Calculated properties

Calculations on SnGe₃Se₂Te₂ (space group R3m) with N12 (remark: doubtful: it includes the strain energy of another functional's geometry) yield a formation energy per atom of -0.16 eV per atom. Calculations on the Ca-Li-In compound CaLiIn₅ (space group P4/mmm) with AM05 yield a formation energy per atom of -0.25 eV per atom. With GAM, we obtain for the La-Ir-Cu compound LaIrCu (space group P6̄m2) (remark: doubtful: it relaxed to a cell whose proportions differ from the given one's by over 8%) a formation energy per atom of -0.08 eV per atom. Calculations on vanadium oxide (VO₃) (space group R3̄m) with HSE06 hybrid DFT (remark: doubtful: it includes the strain energy of another functional's geometry) yield a formation energy per atom of -1.51 eV per atom. Calculations on the Zr-Ti-Ni compound Zr₂TiNi (space group P4mm) with RPA@r2SCAN (remark: doubtful: it includes the strain energy of another functional's geometry) yield a formation energy per atom of -0.15 eV per atom. With optB88-vdW, we obtain for LuScCCl₂ (space group P2/m) a formation energy per atom of -1.83 eV per atom. Calculations on CsRbHfCl₂I₄ (space group Cm) with MS0 yield a formation energy per atom of -1.65 eV per atom. Calculations on the Ti-Pd-In compound Ti₆PdIn (space group Pm3̄) with r2SCAN+SOC yield a formation energy per atom of -0.26 eV per atom. With MACE-MPA-0 (machine-learned potential), we obtain for KAg₂SbSe₄ (space group I4̄2m) a formation energy per atom of -0.38 eV per atom. Calculations on ZrWSn2S8 (space group C2/m) with r2SCAN meta-GGA yield a formation energy per atom of -0.79 eV per atom. Calculations on ZrMn2Co2Cu (space group Imm2) with DFT (PBEsol) (remark: not the ground state; doubtful: the run may have ended in a false, metastable or unconverged electronic or spin state) yield a formation energy per atom of -0.08 eV per atom. With HSE06 hybrid DFT, we obtain for HgMg₄STe₄ (space group R3m) a formation energy per atom of -0.95 eV per atom. Calculations on NaCuGaBO4 (space group I-4) with DFT (PBEsol) yield a formation energy per atom of -1.71 eV per atom. Calculations on the Pt-Ag-Zn compound Pt₂Ag₂Zn (space group I4/mmm) with PET-OMat-S (machine-learned potential) yield a formation energy per atom of -0.25 eV per atom. With DFT (PBEsol), we obtain for LaTeF (space group P6₃/mmc) a formation energy per atom of -2.75 eV per atom. Calculations on rubidium silver gold selenide (RbAgAu₂Se₂) (space group C2/m) with PET-OMat-S (machine-learned potential) yield a formation energy per atom of -0.48 eV per atom. With vdW-DF3-opt1, we obtain for CuHg₂GaTe₃S (space group Cm) a formation energy per atom of -0.19 eV per atom. Calculations on Ba₃SrTaNbSe₉ (space group P3m1) with r2SCAN meta-GGA yield a formation energy per atom of -1.57 eV per atom. Calculations on Ti4CN2 (space group I4/mmm) with r2SCAN meta-GGA (remark: doubtful: two programs disagree under PBEsol) yield a formation energy per atom of -1.48 eV per atom. Calculations on the La-Rh-Cu compound LaRh₂Cu₄ (space group I4/mmm) with MACE-MPA-0 (machine-learned potential) yield a formation energy per atom of -0.21 eV per atom. Calculations on the Mg-Nb-Cu compound Mg₂NbCu₃ (space group P4/mmm) with BEEF-vdW yield a formation energy per atom of -0.02 eV per atom. Calculations on cadmium mercury zinc sulfide (Cd₂Hg₂ZnS₅) (space group Imm2) with r2SCAN meta-GGA yield a formation energy per atom of -0.61 eV per atom. With HSE06 hybrid DFT, we obtain for the Zr-Mg-Sn compound Zr₄MgSn (space group I422) (remark: doubtful: it includes the strain energy of another functional's geometry) a formation energy per atom of -0.17 eV per atom. With HSE06+D3(BJ), we obtain for In₄SeS₃ (space group Pm) a formation energy per atom of -0.67 eV per atom. Calculations on ScLaO3 (space group C2/c) with r2SCAN meta-GGA yield a formation energy per atom of -3.83 eV per atom. Calculations on Ta4Al (space group I4/m) with HSE06 hybrid DFT yield a formation energy per atom of -0.12 eV per atom. When Ta4Al (phase not stated) is measured, the formation enthalpy is -43.5 kJ/mol (298 K, Knudsen effusion mass spectrometry). Calculations on LuGeS (space group P4/nmm) with MACE-MPA-0 (machine-learned potential) yield a formation energy per atom of -1.29 eV per atom. Calculations on TaPt₂S₃TeSe₂ (space group Cm) with HSE06+D3(BJ) yield a formation energy per atom of -0.61 eV per atom. With DFT-LDA, we obtain for B₂Al₄P₃As₃ (space group P3m1) a formation energy per atom of -0.13 eV per atom. Calculations on ZnSn4SeTe4 (space group I4mm) with r2SCAN+rVV10 yield a formation energy per atom of -0.27 eV per atom. Calculations on Mo3Ru5 (space group P-6m2) with MS2 (remark: doubtful: it includes the strain energy of another functional's geometry) yield a formation energy per atom of 0.07 eV per atom. With r2SCAN+rVV10+SOC, we obtain for potassium barium iodide (KBaI₃) (space group Cmcm) a formation energy per atom of -2.11 eV per atom.